ZrSn2S2Se4 (space group P3m1) was studied in r2SCAN+D3(BJ) (remark: without LO-TO splitting), where its maximum zone-center phonon frequency (no LO-TO splitting) equals 324 cm-1.
Within DFT (LDA), KGaO₂ (space group P6₃/mmc, No. 194) is found to have a shear modulus (VRH average) of 68.45 GPa, a Hill Young's modulus E_H of 175.3 GPa, a single-crystal elastic constant C11 of 240.4 GPa, a single-crystal elastic constant C12 of 107.5 GPa and a single-crystal elastic constant C13 of 60.88 GPa.
Within DFT-PBEsol, KAsF₆ (space group R-3, No. 148) (under uniaxial strain of -3% in the [0001] direction) is found to have a strain energy per atom of 1.480 meV per atom and an axial stress under uniaxial loading (tensile positive) of -1.145 GPa.
MnCo₄Ga₃ (space group R-3m, No. 166) (biaxially strained by -1.2% in the (0001) plane) was studied in DFT (LDA), where its magnetic moment per atom equals 0.55 μ_B/atom.